DFT results

rev-vdW-DF2 predicts that Nb in place of one Ni atom 3.4 Å below the ferromagnetic Ni(100) surface has a vertical offset of Nb above the highest atoms of the clean substrate of -3.41 Å, a Δr(Nb) relative to the lattice site of 0.04 Å, a d$_{min}$(Nb–Ni) of 2.49 Å, a Bader net atomic charge Q(Nb) of 1.18 e, a net change in the slab magnetic moment of -4.4 Bohr magnetons and a greatest distance moved by a host atom of 0.12 Å.